Computed values

| compound | space group | system | functional | remark | result |
|---|---|---|---|---|---|
| gas-phase reaction Ag(hfac)(C2H4) → Ag(hfac) + C2H4 | - | hfac: hexafluoroacetylacetonato | CCSD(T)//PBE0-D3(BJ) | not checked against measurements | enthalpy of bond dissociation at 298 K 115.4 kJ mol⁻¹ |
| 4H-SiC(0001), with one OH on each top Si atom, after replacing 3.1 OH per nm² by F | - | reaction OH(surface) + HF(g) → F(surface) + H2O(g), 0.98 nm² cell | RPBE//r2SCAN+rVV10 | r2SCAN+rVV10 missed its lab check on metals; on the hexagonally stacked one of this polytype's two terraces; the starting surface has a lower form | average reaction energy from zero to this coverage -0.35 eV; mean energy of reaction for raising the coverage from 1.0 per nm² to this value -0.38 eV |
| SrRh2Ge2 | I4/mmm | r2SCAN structure | r2SCAN + SOC | - | Sharvin conductance per unit area through the (001) plane 0.396 ×10¹⁵ S/m²; Sharvin conductance per unit area through the (100) plane 0.320 ×10¹⁵ S/m²; Sharvin conductance per unit area through the (110) plane 0.319 ×10¹⁵ S/m²; Sharvin conductance per unit area through the (101) plane 0.346 ×10¹⁵ S/m²; Sharvin conductance per unit area through the (111) plane 0.327 ×10¹⁵ S/m² |
| RhSi | P2₁3 | native Rh interstitial, interstitial void site, not a split interstitial, lowest-energy configuration found | r2SCAN + dilute-defect thermodynamics | not checked against measurements | E_f^eff (300 °C, stoichiometric) 4.11 eV; E_f^eff (300 °C, 0.2 at.% excess Rh) 3.03 eV; E_f^eff (300 °C, 0.2 at.% excess Si) 5.25 eV |